Compound  Space group  System  Theory  Remark  Result
SiCl4 adsorbed on Si-terminated C54-TiSi2(111) precovered with 8.8 CH3 per nm²  -  1.36 nm² cell  rev-vdW-DF2  the surface itself rearranges; may include a further rebuilding of the surface  sum of net atomic Bader charges over the adsorbate -0.01 e; adsorption-induced work function change -0.02 eV; highest-frequency harmonic mode of the adsorbate 592 cm⁻¹
dissociation of adsorbed N₂H₄ into 2 adsorbed NH₂ on Rh(211) at an acac precoverage of 1.7 nm⁻²  -  1.78 nm² cell, acac: acetylacetonate  optB88-vdW//rev-vdW-DF2  not checked against measurements  ΔE_r (each adsorbed species calculated separately) -1.94 eV
added fluorine atom in amorphous Ru₇₂B₂₈  -  averaged over structural models, excluding tunneling  r2SCAN + harmonic transition-state theory  not checked against measurements; a most stable site has a host atom moved to another place, and a lower one may have been missed; a site's energy may be too low, if the glass itself settled; for H in metallic glasses such barriers are mostly above the measured ones; a learned potential made the glass; may be off by several orders of magnitude  log10 diff. coeff. (m²/s) at 25 °C -45.4; log10 diff. coeff. (m²/s) at 100 °C -37.7; log10 diff. coeff. (m²/s) at 400 °C -24.0
Ni3Si  Pm-3m  Cu on Si's site  r2SCAN  -  QTAIM atomic charge q(Cu) 0.04 e; magnetic moment on the Cu atom 0.04 Bohr magnetons; relaxation volume 1.6 Å3; shortest Cu-Ni interatomic distance 2.48 Å
AlN  -  Hᵢ-Y_Al, charge 0, spin 1/2, about Cs symmetry, nucleus: Al with 4 N at 1.85 to 1.93 Å and 1 H at 2.00 Å, 2.0 Å from the atom with the most spin, mean of 2 alike  r2SCAN on HSE06 geometries  this charge is never the stable one  aluminum-27 nuclear quadrupole coupling eQV_zz/h 4.21 MHz; spin density integrated over the atom's Voronoi cell 0.002 electrons
Ge(100)-(2×1), with one Br on each dimer atom  -  etch step (*Ge)2(*GeBr)GeBr + HCl(g) → (*Ge)2GeBrCl + *GeHBr (HCl breaking the Ge-Ge dimer bond), 1.28 nm² cell  r2SCAN+rVV10  -  Ge–Cl distance of the newly created bond at the product geometry 2.16 Å; Ge–H distance of the newly created bond at the product geometry 1.56 Å
Si(OEt)4 adsorbed on α-cristobalite SiO2(101) with 4.9 F per nm²  -  molecular adsorption, coverage 0.61 nm⁻²  r2SCAN+rVV10  -  slab deformation energy 0.06 eV; ΔE_def of the adsorbate 0.09 eV; interaction energy between the distorted adsorbate and distorted surface -0.88 eV; E_ads,nl (nonlocal dispersion part of the adsorption energy) -0.54 eV
ferroelectric orthorhombic (Pca2_1) Hf₀.₅Zr₀.₅O₂(001) sandwiched between TaN(110) electrodes under short-circuit conditions  -  film thickness 8 cation planes, ordered cation arrangement, misfit strain taken up by rock-salt TaN, sharp interfaces, no domain walls, P measured from cubic fluorite  PBEsol with a finer k-mesh on r2SCAN+rVV10 geometries  the same calculation in r2SCAN+rVV10 missed its lab check; includes any change in the interface's bonding  ΔΦ_B for electrons (P away from electrode − P toward electrode) 0.73 eV
NO adsorbed on GaN(0001), with OH on three in four of the top Ga atoms and H2O on the rest  -  coverage 0.95 per nm², intact  r2SCAN+rVV10  the slab has an unscreened polarization field; the surface is metastable, as it has a lower form  shortest donor-H-to-acceptor distance in O-H···N hydrogen bonds from the surface 2.11 Å; largest N-O bond length change, adsorbed minus free molecule 0.001 Å
gas-phase reaction WCl5 + SiH3OH → W(OSiH3)Cl4 + HCl  -  second reactant: a molecular model of a lone silanol, in its smallest model; surface modeled: silica  transition-state theory with Eckart tunneling on ωB97M-V//ωB97X-D3(BJ)  not checked against measurements; strong spin-orbit coupling is left out  log10 of the high-pressure-limit rate constant (cm³ molecule⁻¹ s⁻¹) at 100 °C -14.2; log10 of the high-pressure-limit rate constant (cm³ molecule⁻¹ s⁻¹) at 200 °C -14.3; log10 of the high-pressure-limit rate constant (cm³ molecule⁻¹ s⁻¹) at 300 °C -14.3; log10 of the high-pressure-limit rate constant (cm³ molecule⁻¹ s⁻¹) at 400 °C -14.2
β-Si₃N₄(0001) with surface densities of 6.0 NH₂/nm² and 6.0 NH/nm²  -  etch step (*N)2GeF2 + HF(g) → (*N)GeF3···*NH (HF adding across the Ge-N back bond; once the site has reacted with 1 HF; Ge in place of the reacting Si atom; the site also has a dative bond to *NH2), simulation cell with a 1.50 nm² cross-section parallel to the surface  r2SCAN+rVV10  this method missed its lab check on barriers  energy barrier from the adsorbed state 0.69 eV; relative energy of the transition state, with the separated reactants as zero -0.22 eV; barrier height for the reverse reaction 0.47 eV
interstitial H in amorphous In2O3 (in cells of 150 atoms)  -  -  r2SCAN  a learned potential made the glass; not checked against measurements; the RPA puts such levels lower in energy; some of its traps are shallow in r2SCAN, and may ionise in a larger cell  std. dev. of the charge-state transition level ε(+1/-1) over sites 0.33 eV; transition energy E(+1/-1), standard deviation over sites, after any downhill jump in each charge state 0.31 eV
ordered Hf₀.₅Zr₀.₅O₂  Pc  Ta_Hf-N_O, polar orthorhombic phase, Hf and Zr in alternate (001) planes, charge -1, spin 1/2, on the O site with 2 Hf and 2 Zr at a mean 2.19 Å, about C1 symmetry, nucleus: Zr with 6 O at 2.07 to 2.28 Å and 1 N at 2.09 Å, 3.42 Å from the atom with the most spin  r2SCAN on HSE06 geometries  not checked against measurements  quadrupolar coupling constant of ⁹¹Zr 27.7 MHz
hydroxylated α-Al2O3(0001), with 15.3 bridging OH per nm²  -  surface O atom (bonded to 2 Al, and to Ir of the adsorbate; accepting an H bond from O; 0.1 Å below the adsorbate-free surface's top heavy atom) beside the adsorbed product of the step O-H* + Ir(acac)3 → O-Ir(acac)2* + Hacac, coverage 0.73 per nm²  HSE06 ΔSCF on r2SCAN+rVV10 geometries  its lab check passed, but had no case like this; the product may have lower forms  E_B(O 1s) − E_B(substrate O 1s) -0.57 eV
TiSi  Pnma  tin diffusing by the vacancy mechanism, on the Si site, paired with a V_Si, axes b < c < a  RPBE on r2SCAN geometries  not checked against measurements; activation energies built on it missed their lab check  energy barrier for migration parallel to [100] 3.34 eV; upper-bound activation energy for migration in three dimensions 3.56 eV; peak energy of the highest impurity–vacancy exchange step, measured from the most strongly bound impurity–vacancy pair 2.66 eV
amorphous-phase Zr₂Al₂O₇  -  reaction Zr-O + HBr → Zr-Br + H-O of one molecule with one Zr-O bond, at one 2.17 Å bond picked as typical, with the attacked Zr bonded to 8 O, and the leaving O to 1 Al and 2 Zr at angles of 97° and 112° to the bond, before the molecule comes  r2SCAN+rVV10  a learned potential made the glass  q_Bader(attacked Zr) 2.66 e; Bader effective charge of the departing O atom -1.43 e